Formula	Case	Method	Remark	Change in the same atom's Mo 3d binding energy on introducing the defect [eV]	Initial-state component of the Mo 3d CLS vs. the same atom in the defect-free cell [eV]	Final-state contribution to the Mo 3d core-level shift relative to the same atom without the defect [eV]
Mo(110)/a-Al2O3/Mo(110) stack with 6.2 extra O atoms per nm²	Mo atom (bonded to 1 O at 2.06 Å and 9 Mo at 2.59 to 3.24 Å; 4.3 Å from the defect's centre; in the electrode's outer plane) at N on O's site (1.0 Å outside the electrode's outer plane) in a stack	PBEsol ΔSCF on r2SCAN geometries	atoms' shifts narrowly missed their lab check; one small model of the interface; the stack has a lower, rebuilt form; includes a wider rearrangement of the stack; atoms move off their sites	-0.31	-0.37	0.06